compound & space group & functional & remark & result \\
\hline
ordered Sn$_{0.25}$Si$_{0.75}$O$_2$ & C2 & rigid-ion Morse (force field) & without LO-TO splitting & top zone-centre optical mode 1057 1/cm \\
Hf$_2$TiWO$_8$ & Pmmm & PBEsol & - & lattice parameter a 3.068 Å; unit-cell parameter b 6.705 Å; c-axis length 6.789 Å; crystal density 8.521 g/cc; average nearest-neighbor distance ⟨d$_{NN}$⟩ 2.016 Å; smallest first-neighbour distance of oxygen 1.988 Å \\